Computed values

Within DFT (r2SCAN), CdGeTeO₆ in No. 149 is found to have an electron band mass of 0.29 m₀. Hf3ZrO in Pm-3m was studied in MACE-MPA-0 (machine-learned potential), where its formation energy equals -1.11 eV/atom. Within DFT (r2SCAN), Bi2O2S in P-3m1 is found to have a mass per unit volume of 8.661 g/cm3, a mean nearest-neighbor separation of 2.451 Å, a length of lattice vector a of 3.963 Å, a unit-cell edge length c of 6.795 Å and an average Bi-site bond length (4 nearest neighbors) of 2.372 Å. Within r²SCAN+D3(BJ)-ATM, CuAgHgSnS4 in I-4 is found to have a mixing enthalpy with respect to I4̄2m Cu₂HgSnS₄ and I4̄2m Ag₂HgSnS₄ of -2.293 meV/atom. Within hybrid DFT (HSE06), TiAgSn in F-43m (on the lattice of ScAgSn) is found to have a net magnetic moment μ of 0.35 μB per atom. Within r²SCAN+D3(BJ), Sn3S2Se4 in P3m1 (-1% uniaxial strain along [0001]) is found to have an atomic volume of 25.0 Å3/atom. Within DFT (LDA), ordered Al₀.₅In₁.₅SSe₂ in No. 1 is found to have an atomic volume of 25.9 Å3/atom. Within DFT (r2SCAN), Rb2PdF3Br in Amm2 is found to have a total (electronic + ionic) dielectric constant of 5.7. Within PBEsol+D3, CsSnSb in P3m1 is found to have a reciprocal of the direction-averaged inverse hole effective mass of 0.157 m₀. Within hybrid DFT (HSE06), Lu₂Pd₂PBiO₂ in No. 99 is found to have a formation energy of -1.85 eV/atom. Within DFT (r2SCAN), GaAl6As5P2 in R3m is found to have a formation energy of -0.63 eV/atom. Experiment gives Al3Cu2 (P-3m1) a = 4.106, c = 5.094 Å (τ3). Al₃Cu₂ in No. 164 was studied in DFT (r2SCAN), where its mass per unit volume equals 4.753 g/cm3, its mean nearest-neighbor separation equals 2.459 Å, its length of lattice vector a equals 4.098 Å, its unit-cell edge length c equals 4.998 Å and its average Cu-site bond length (11 nearest neighbors) equals 2.610 Å. Within optB88-vdW+U, ZnPb₆S₂Se₅ in No. 160 is found to have a calculated band gap of 0.75 eV. Within GW (G0W0 from HSE06), In3AlP2Sb2 in Cmm2 is found to have a calculated lowest direct band-gap energy E_dir of 0.775 eV. ZnCdMg₄O₆ in No. 6 was studied in DFT (r2SCAN), where its electron band mass equals 0.39 m₀. Within r²SCAN-L, RhPt5 in P2/m is found to have a density of states N(E) averaged over approximately E_F ± 0.4 eV of 1.626 states/eV per atom. Within DFT (PBEsol), ordered CsHgBrI₁.₅Cl₀.₅ in No. 6 is found to have a formation energy of -1.10 eV/atom. Within DFT (r2SCAN), InCu₃Sb₂ in No. 139 is found to have a formation energy of 0.16 eV/atom. Within hybrid DFT (HSE06), GaBNP in No. 156 is found to have a calculated band gap of 1.44 eV. Within SCAN+rVV10, K2Li4LaAcAs4 in C2/m is found to have a reciprocal of the direction-averaged inverse hole effective mass of 0.389 m₀. AuLi₃Se₂ in No. 167 was studied in ωB97X, where its calculated lowest direct band-gap energy E_dir equals 7.574 eV. Within optB88-vdW, ordered In₀.₂₅Ga₀.₇₅As₀.₂₅Sb₀.₇₅ in No. 8 is found to have a density of states N(E) averaged over approximately E_F ± 0.2 eV of 0.408 states/eV per atom. LuH₂Br in No. 166 was studied in rVV10 (remark: without LO-TO splitting), where its highest phonon wavenumber at q = 0 (without LO–TO splitting) equals 1265 cm-1. PtCu2 in P-3m1 was studied in DFT (r2SCAN), where its lowest zone-center optical phonon frequency (negative if imaginary) equals 80.52 cm-1.